Computed values

GaN (wurtzite), Zn content 4.17% and Zr content 4.17% of cation sites (zero external stress, random alloy modelled by one Ga44Zn2Zr2N48 SQS, no domain walls) was studied in HSE06 (remark: not checked against measurements), where its elastic constant C11 equals 347 GPa, its elastic constant C12 equals 134 GPa, its elastic constant C13 equals 103 GPa, its elastic constant C33 equals 368 GPa and its elastic constant C44 equals 94 GPa.
The band of the Si-B stretch of BH2 bonded to Ge and Si (mixed with the skeletal bend at Ge bonded to B and two Si; motion of the slab's own bonds; one mode per cell) at the reacting site after the step BH3(g) → BH2* + H* (at the two atoms of one dimer (bare Si and bare Ge)) on otherwise hydrogen-saturated 2×1 silicon (001) surface (2.4 nm² supercell) was studied in rev-vdW-DF2 (remark: the product may have lower forms), where its mean length of the stretching bonds equals 2.090 Å.
(3-aminopropyl)triethoxysilane adsorbed on amorphous SiO2 with 2.1 OSiMe3 and 2.1 OH per nm² (molecularly adsorbed at 0.69 per nm²) was studied in r2SCAN+rVV10 (remark: distant slab atoms move, so it may depend on the cell's size; one small patch, and a learned potential made the glass; the surface is metastable, as it has a lower form), where its net Bader charge on the adsorbate equals 0.09 e and its vacuum level shift on adsorption equals -0.43 eV.
A Ga atom (bonded to 4 O; 3.05 Å from the defect) at an O vacancy holding two H (charge 0; as two H on metals; the missing O was bonded to 2 In, 1 Ga and 1 Zn; nearest metals Zn at 1.9 Å, Ga at 2.1 Å, In at 2.5 Å, In at 3.1 Å and In at 3.6 Å) in amorphous InGaZnO_x (In/Ga/Zn molar ratio 3/2/1) was studied in r²SCAN (remark: not checked against measurements; a learned potential made the glass; with the core hole its sign may differ), where its initial-state Ga 1s binding-energy shift (relative to its element's mean in the defect-free film) equals -0.19 eV and its initial-state Ga 1s binding-energy shift (relative to the same atom without the defect) equals -0.09 eV.
the aqueous oxidation of the Si-H bond of Si(SiH3)(NH2)(OH)-H (a cluster model of silicon with nitrogen) by peracetic acid (with 3 extra water molecules treated explicitly, 1 mol L⁻¹ etchant, oxidation via a multistep mechanism) was studied in ωB97M-V/C-PCM//B3LYP-D4 (remark: this method missed its lab check; probably overstates the barrier, as another protonated group would leave first), where its Gibbs energy barrier at 25 °C (largest rise from the reactants or any minimum reached first) equals 59.5 kJ/mol and its log10 of the Eyring rate per bond in s⁻¹ (25 °C, 1 mol/L of etchant) equals 2.4.
MgCuSn (space group F-43m) was studied in r²SCAN (remark: not checked against measurements), where its share of the projected density of states at the Fermi level (Sn p orbitals) equals 68 %.
Sb_Si in β-Si3N4 was studied in r2SCAN with HSE06 band edges (remark: the host's gap may be too narrow; this method missed its lab check), where its transition level above valence band (+1/-1) equals 2.87 eV and its transition level below conduction band (+1/-1) equals 2.89 eV.
the reaction RuO(MeCp)* → Ru(MeCp)* + O* on Ru(0001) was studied in r2SCAN+rVV10//rev-vdW-DF2 (remark: this method puts whole depositions too far uphill), where its reaction energy (each species adsorbed separately) equals -0.69 eV.
An O atom (bonded to 4 Zn; 3.44 Å from the defect) at interstitial H (charge +1; as a hydroxyl; nearest metals Zn at 2.2 Å, Zn at 2.3 Å, In at 2.7 Å, In at 2.8 Å and Zn at 2.9 Å) in amorphous ternary oxide containing indium and zinc in a mole ratio of 1 to 3 was studied in r²SCAN (remark: not checked against measurements; a learned potential made the glass; without the cell's charged background, about 0.2 eV higher per unit of positive charge; with the core hole its sign may differ), where its initial-state O 1s binding-energy shift (relative to its element's mean in the defect-free film) equals 0.24 eV and its initial-state O 1s binding-energy shift (relative to the same atom without the defect) equals 0.13 eV.
Within rev-vdW-DF2, scission of CH3CH(CH3)OH* into CH3CH(CH3)O* and H* on γ-TiAl(110) terminated by Al is found to have a O-H distance in the transition state (breaking bond) of 1.31 Å, a magnitude of the transition state's imaginary frequency (rigid slab) of 1275 cm-1, a net Bader charge on the adsorbate in the transition state of -0.79 e and a zero-point correction to the forward barrier of -0.20 eV.
the Ni/Si-terminated NiSi(010) surface with an adsorbed SiH layer (lattice constants b < a < c) (1.16 nm² surface supercell) was studied in optB88-vdW//rev-vdW-DF2 (remark: not checked against measurements; lies above a mixture of thinner and denser layers in rev-vdW-DF2), where its mean formation energy per adsorbate (3.5 per nm², against SiH4(g) and H2(g)) equals -0.81 eV, its mean formation energy per adsorbate (8.7 per nm², against SiH4(g) and H2(g)) equals -0.62 eV and its mean formation energy per adsorbate (10.4 per nm², against SiH4(g) and H2(g)) equals -0.50 eV.
An H atom (of a hydroxyl; nearest O at 0.969 and 2.27 Å; its O has Ga at 1.94 Å (which has 5 O), Zn at 2.25 Å (5 O), In at 2.39 Å (5 O)) at an O vacancy holding two H (charge +2; as one H on metal and a hydroxyl; the missing O was bonded to 3 In and 1 Zn; nearest metals In at 2.0 Å, In at 2.3 Å, In at 2.4 Å, Zn at 2.4 Å and Zn at 3.0 Å) in InGaZnO4 with an amorphous structure was studied in LAK on r2SCAN geometries (remark: such values missed their lab check, which had only other elements; a learned potential made the glass), where its quadrupole coupling C_Q of ²H equals 0.292 MHz and its field-gradient asymmetry η equals 0.03.
An O atom (bonded to 2 In and 1 Ga at 1.84 to 2.15 Å) in amorphous InGaZnO_x (In/Ga/Zn molar ratio 3/1/2) (non-defective cell, melt-quench realization 7) was studied in HSE06 on r2SCAN geometries (remark: such values missed their lab check; a learned potential made the glass), where its quadrupole coupling C_Q of ¹⁷O equals 3.81 MHz.
Within PBE0-D3(BJ), the gas-phase reaction BiMe2(OMe) → BiMe2 + OMe (remark: not checked against measurements) is found to have a bond dissociation enthalpy at 298 K of 234.6 kJ/mol and a reaction entropy at 298 K and 1 bar of 163 J/(mol K).
Within HSE06, interstitial O in zinc-blende AlP (space group F-43m) is found to have a distance from the O atom to its nearest neighbour, P (charge 0) of 1.61 Å and a distance from the O atom to its nearest neighbour, Al (charge -2) of 1.96 Å.
InAs (space group F-43m) doped with 5.6×10²⁰ cm⁻³ Sn occupying 3.12% of the In sublattice (ordered doping with neutral centers, lattice parameters constrained to undoped r2SCAN+rVV10 values, excluding spin-orbit coupling) was studied in HSE06 on r2SCAN geometries (remark: not checked against measurements; the sampled k-points may miss some valleys), where its Fermi level above the conduction band edge (undoped host with as many electrons in jellium) equals 1.378 eV.